Simulation summary

When a 2D sheet of Ge2SSe is calculated with DFT-HSE06, the calculated smallest direct gap is 1.283 eV.
When Pb2ZrSnSe6 (Cm, monoclinic) (+0.75% shear strain between [100] and [010]) is calculated with PBE0@PBE, the calculated band gap is 2.0 eV.
When La2CuAl (P4/mmm, tetragonal) is calculated with DFT-PBE (remark: without LO-TO splitting), the highest zone-center phonon is 213 cm-1.
When cubic PbMoO3 is calculated with PET-OMAD-S (machine-learned potential), the lowest optical phonon at the zone centre (negative if imaginary) is 31.64 cm⁻¹.
We ran PET-MAD-S 1.6 (machine-learned potential) on Zr3TiN2 (Imma, orthorhombic) (Imm2 order) and found that its volume is 15 Å³/atom.
When Mg2TiMnO6 (P4/mmm, tetragonal) is calculated with AM05 (remark: not the ground state), the largest spin moment on one atom is 2.459 μB.
We ran DFT-r2SCAN on Ta3Ru3P2 (Pm, monoclinic) (remark: doubtful: it includes the strain energy of another functional's geometry) and found that its formation energy is -0.3 eV/atom.
When InGaO3 (Cm, monoclinic) (+3% uniaxial strain along [001], other dimensions held) is calculated with DFT (LDA), the electron effective mass is 0.17 m_e.